[PBEsol] Fe2Al3 [I4/mmm, No. 139]: near-Fermi-level density of states (DOS, window half-width ≈ 0.2 eV) = 0.907 states/eV per atom, DOS spin polarization near E_F = -21.47 %, Hill shear modulus = 105.6 GPa, polycrystalline Young's modulus (Hill) = 261.2 GPa, elastic stiffness constant C11 = 277.4 GPa, elastic stiffness constant C12 = 132.3 GPa
[rMS-RPBEl] BaGa5, (10-10)-oriented slab, about 8 Å thick, with Pt for the outermost Ga (remark: doubtful): near-Fermi-level density of states (DOS, window half-width ≈ 0.2 eV) = 0.489 states/eV per atom
[PBEsol] Ba4Sr4Ca5 (100) surface [I4/m, No. 87], 22.2 Å film: near-Fermi-level density of states (DOS, window half-width ≈ 0.2 eV) = 1.470 states/eV per atom
[MS0] DyHg [Pm-3m]: near-Fermi-level density of states (DOS, window half-width ≈ 0.2 eV) = 4.381 states/eV per atom, avg. Fermi velocity v_F = 1.032 10⁵ m/s, DOS spin polarization near E_F = -87.34 %, largest atomic spin magnetic moment = 4.473 μB
[PBEsol] HfTa2MoC3 [R3m], (11-20) surface, 6.2 Å film: near-Fermi-level density of states (DOS, window half-width ≈ 0.2 eV) = 0.649 states/eV per atom
[HSE06] AuAg4 (10-11) surface [R-3m, No. 166], 4.9 Å film: near-Fermi-level density of states (DOS, window half-width ≈ 0.2 eV) = 0.251 states/eV per atom
[PBEsol] MgGa2 [P63/mmc], (0001) surface, 3.4 Å film: near-Fermi-level density of states (DOS, window half-width ≈ 0.2 eV) = 1.318 states/eV per atom
[HSE06] WFePt2 [P4/mmm]: near-Fermi-level density of states (DOS, window half-width ≈ 0.2 eV) = 0.302 states/eV per atom, DOS spin polarization near E_F = -13.08 %, largest atomic spin magnetic moment = 3.473 μB
[PBEsol] Ba6Mg2In (110) surface [Fmmm, No. 69], 11.2 Å film: near-Fermi-level density of states (DOS, window half-width ≈ 0.2 eV) = 1.136 states/eV per atom
[PBEsol] MgSc5Ni4 (110) surface [P4/mmm, No. 123], 8.9 Å film: near-Fermi-level density of states (DOS, window half-width ≈ 0.2 eV) = 0.771 states/eV per atom
[HSE06] Sc3O [P6322, No. 182]: near-Fermi-level density of states (DOS, window half-width ≈ 0.2 eV) = 0.728 states/eV per atom
[PBEsol] HfRuNiSi2 (100) surface [I-4m2, No. 119], 7.6 Å film: near-Fermi-level density of states (DOS, window half-width ≈ 0.2 eV) = 0.699 states/eV per atom
[PBEsol] Nb3C2 (0001) surface [R-3c, No. 167], 7.5 Å film: near-Fermi-level density of states (DOS, window half-width ≈ 0.2 eV) = 0.753 states/eV per atom
[optB88-vdW] Ba2Au5Ga (100) surface [I4mm, No. 107], 9.8 Å film: near-Fermi-level density of states (DOS, window half-width ≈ 0.2 eV) = 0.422 states/eV per atom
[r2SCAN+rVV10] TaFeB4 [P6/mmm, No. 191] (remark: doubtful: the cells may be in different spin or electronic states, so their differences needn't come from the stated change): near-Fermi-level density of states (DOS, window half-width ≈ 0.2 eV) = 0.319 states/eV per atom
[PBEsol] FePtCu2 (110) surface [P4mm, No. 99], 9.5 Å film: near-Fermi-level density of states (DOS, window half-width ≈ 0.2 eV) = 0.661 states/eV per atom, DOS spin polarization near E_F = -40.02 %, largest atomic spin magnetic moment = 3.025 μB